- dissociation of adsorbed BH3 into adsorbed BH2 and H on O-precovered Mo(110) (10.7 O atoms per nm²), supercell area of 1.12 nm²: harmonic transition-state theory on optB88-vdW//rev-vdW-DF2 (remark: the same calculation in rev-vdW-DF2 missed its lab check on clean surfaces' barriers; the layer has a lower arrangement that the search missed; the barrier may be far too high, as the path may not begin at the reactant's lowest pose; the layer rearranges into a higher form than its reference, and a lower one may exist; the barrier may be too low, as DFT didn't follow the whole path; any barrier to entering the layer is left out) log10(reaction probability per collision from the gas) at 300 °C, site blocking by the layer ignored 0.0
- scission of surface-bound CH3OH into surface-bound CH3 and OH on Ir(111) predosed with F to 13.6 atoms/nm², supercell area of 1.03 nm²: harmonic transition-state theory on optB88-vdW//rev-vdW-DF2 (remark: the same calculation in rev-vdW-DF2 missed its lab check on clean surfaces' barriers; any barrier to entering the layer is left out; only an estimate, as no saddle converged) log10(reaction probability per collision from the gas) at 300 °C, site blocking by the layer ignored 0.0
- Al(C2H5)3_ads → Al(C2H5)2_ads + C2H5_ads on CuAl2(001) (θ phase, Al termination, 8.2 preadsorbed Cl/nm²), supercell area of 1.46 nm²: harmonic transition-state theory on r²SCAN+rVV10//rev-vdW-DF2 (remark: the same calculation in rev-vdW-DF2 missed its lab check on clean surfaces' barriers; the surface itself rearranges; any barrier to entering the layer is left out; may be too fast, as any rise to the separated fragments isn't counted) log10(reaction probability per collision from the gas) at 300 °C, site blocking by the layer ignored -7.5
- N2H4* → 2 NH2* on Cl-precovered Rh(111) (6.0 Cl/nm²), supercell area of 1.01 nm²: harmonic transition-state theory on optB88-vdW//rev-vdW-DF2 (remark: the same calculation in rev-vdW-DF2 missed its lab check on clean surfaces' barriers; the barrier may be too low, as DFT didn't follow the whole path; any barrier to entering the layer is left out) log10(reaction probability per collision from the gas) at 300 °C, site blocking by the layer ignored 0.0